We ran r²SCAN on an O atom (bonded to 3 In and 1 Zn; 2.51 Å from the defect) at an O vacancy holding two H (charge +2; as one H on metal and a hydroxyl; the missing O was bonded to 3 In and 1 Zn; nearest metals Zn at 1.9 Å, In at 2.1 Å, In at 2.2 Å, In at 2.4 Å and In at 3.6 Å) in amorphous mixed oxide of indium, gallium and zinc in the atomic proportions 4:1:1 (remark: such values missed their lab check; a learned potential made the glass) and found that its NQCC C_Q for ¹⁷O is 3.38 MHz and its η (EFG) is 0.48. We ran PBEsol at r2SCAN's lattice on C on Si's site next to interstitial O in α-quartz SiO2 (space group P3221) (charge +1, C1 symmetry, local vibrational mode: the 2nd highest of 2) (remark: its lab check passed, but had no case like this) and found that its harmonic wavenumber ν̃ is 1469 cm⁻¹. We ran r²SCAN on tetragonal (P42/nmc) ZrO2 with Y on 6.25% of the cation sites, Ga on 6.25% of the cation sites and compensating vacancies on 3.12% of the O sites (stress-free, one quasi-random Zr28Y2Ga2O62 cell) (remark: not checked against measurements) and found that its ε_∞ (mean) is 4.93. We ran harmonic transition-state theory on RPBE//rev-vdW-DF2 on the reaction Mo(CH2CHCH2)Cp(CO)2* → Mo(CH2CHCH2)(CO)2* + (Cp)* on Mo(110) precovered with 4.6 H per nm² (1.75 nm² cell) (remark: may be too fast, as any rise to the separated fragments isn't counted; DFT didn't follow the whole path) and found that its log10(s_r) at 300 °C, with s_r the reactive sticking coefficient without blocking by the layer is -4.8. We ran transition-state theory on rev-vdW-DF2//r2SCAN+rVV10 on butanethiol adsorbed on bare Pt(111) (1.07 nm² cell, gas at 10 Pa) (remark: this method missed its lab check on desorption; its electronic state is in doubt) and found that its log10 of the fractional coverage of physisorbed or chemisorbed intact molecules in equilibrium with the gas at 250 °C, not counting reactions is 0.0. We ran rev-vdW-DF2//r2SCAN+rVV10 on the reaction LaCp3 → C15H14La* + H* (by C-H scission; LaCp3 = tris(cyclopentadienyl)lanthanum) on clean W(110) (slab cell with a surface area of 1.13 nm²) (remark: r2SCAN+rVV10 missed its lab check on barriers; crowded by its periodic images; the adsorbed molecule has a nearly broken bond) and found that its activation energy E_a referenced to the adsorbed state is 0.17 eV. When AsH3 adsorbed on Si0.5Ge0.5(100)-(2×1), with one H on each dimer atom (coverage 0.82 per nm², intact) is calculated with RPBE-D3//r2SCAN+rVV10 (remark: not checked against measurements; one random arrangement of the alloy), the electronic adsorption energy ΔE_ads, exothermic negative is -0.22 eV. When the aqueous cleavage of the Si-Si bond of SiH-Si at a corner of a ten-atom cage cut from silicon and capped with H, as on a (111) face (a cluster model of silicon) by F⁻ (with 3 extra explicit water molecules and 1 M etchant, via an associative route) is calculated with ωB97M-V/C-PCM//B3LYP-D4 (remark: this method missed its lab check), the ΔG of the reactant complex vs. separated reactants (25 °C) is 41.6 kJ mol⁻¹, the ΔG_TS1 relative to the sum of the isolated reactants (Si–F bond making, T = 25 °C) is 68.5 kJ mol⁻¹, the relative free energy ΔG of the adduct IM1 at 25 °C (separated reactants taken as zero) is 52.1 kJ mol⁻¹, the Gibbs free energy of the second intermediate (bond cleaved, new group on the central atom) relative to the separated reactants at 25 °C is 86.2 kJ mol⁻¹, the ΔG(INT3) vs. separated reactants (bond broken, new group on the center, 25 °C) is 89.8 kJ mol⁻¹ and the ΔG‡ of TS4 (H transfer) measured from the separated reactants at 25 °C is 96.7 kJ mol⁻¹.